Q: What does HSE give for the (010) facet of GST225 (Ge2Sb2Te5) [Cm] (6.0-Å-thick slab)?
A: The conduction band minimum below the vacuum level is 3.74 eV.

Q: What does GGA-PBEsol give for a neutral indium monovacancy (V_{In}) in a sheet of indium(II) sulfide (InS) (36-atom simulation cell)?
A: The z_max − z_min of the atomic positions is 5.258 angstrom, the mean radial shift ⟨Δr⟩ of the defect's first neighbours (negative if inward) is -0.775 angstrom and the largest host-atom relaxation distance is 1.349 angstrom.